At the vdW-DF-C09 level, the (001) face of ZrTiN (C2/m) (9.9 Å slab) shows a calculated band gap of 0.0 eV. According to optPBE-vdW, the (110) surface of Ni3AuZn2 (P4/mmm) (4.0 Å film) has a calculated band gap of 0.0 eV. At the vdW-DF2 level, AgSnCrSe3 (Cmcm) shows a calculated band gap of 0.0 eV. At the HISS level, a (001) film of ScNiAl2 (about 13 Å thick) shows a calculated band gap of 0.0 eV.